Computed values

When AlFe2Si (No. 123) is calculated with MACE-MPA-0 (machine-learned potential), the elastic constant C44 is 149.2 GPa, the Poisson's ratio (Hill average) is 0.260, the longitudinal speed of sound in a polycrystal is 7.901 km/s, the transverse speed of sound in a polycrystal is 4.502 km/s and the elastic Debye temperature is 672.9 K.
We ran MACE-MPA-0 (machine-learned potential) on Hf9Mg2CaP3 (No. 164) and found that its elastic constant C44 is 71.26 GPa, its Poisson's ratio (Hill average) is 0.313, its longitudinal speed of sound in a polycrystal is 4.356 km/s, its transverse speed of sound in a polycrystal is 2.272 km/s and its elastic Debye temperature is 267.0 K.